Calculated properties

## (2×1)-reconstructed Si(100) surface with each dimer atom capped by one F, C atom (in C8H24N4Ta; bonded to 3 H and N; one of 8 alike) of reacted Ta(NMe2)5 (split into C8H24FN4Ta (with F from the slab, with no bond to the surface) and C2H6N (on Si)), coverage = 0.85/nm2
PBEsol ΔSCF on r2SCAN+rVV10 geometries results
remark: not checked against measurements; other products may be lower
ΔBE(C 1s) referenced to C with 3 H neighbors and one N neighbor in gaseous Ta(NMe2)5: 0.35 eV

## CH$_3$O on the (211) surface of rhodium precovered with 9.4 CO species per nm², simulation cell of 1.07 nm² in the surface plane
rev-vdW-DF2 results
remark: this method missed its lab check on clean surfaces
energy of formation from CH$_4$(g), H$_2$O(g) and H$_2$(g): 0.97 eV
weakening of adsorption relative to the clean surface (positive if weaker): 0.57 eV